DFT results

- barium-doped tetragonal HfO2 (space group P42/nmc) with Ba on 3.12% of its cation sites and compensating vacancies on 1.56% of its O sites, lattice-matched to the polar phase's (001) plane under +1% biaxial strain, own minimum-energy orientation, cation disorder from a single Hf31BaO63 SQS: r2SCAN+rVV10 (remark: not checked against measurements; the tetragonal cell is distorted, and is tetragonal only on average) orientationally averaged ε∞ 4.69
- isolated system of one neutral silicon atom and one neutral iron atom, energies in the center-of-mass system, collision at zero impact parameter, lowest state found: scalar-relativistic PBE0 (remark: not checked against measurements) apsis of the collision at 1000 eV 0.4497 Å, apsis of the collision at 3000 eV 0.2973 Å
- gas-phase reaction ZnMe(nPr) → ZnMe + nPr: CCSD(T)//PBE0-D3(BJ) (remark: the same calculation in ωB97M-V missed its lab check) BDE at 298 K 301.9 kJ mol⁻¹
- adsorbate-free W (110) facet, N atom (in C6H18HfN3; bonded to 2 C and Hf) of the adsorbed product of the step Hf(NMe2)4 → Hf(NMe2)3* + NMe2*, adsorbate coverage of 0.88 per nm²: RPBE ΔSCF on r2SCAN+rVV10 geometries (remark: not checked against measurements; the product may have lower forms; the hole is probably overscreened in this small cell; a charge-transfer final state, so the main line may lie higher) N 1s core-level shift relative to N bonded to 2 C and Hf in gas-phase Hf(NMe2)4 (adsorbate-free surface's work function added) -0.09 eV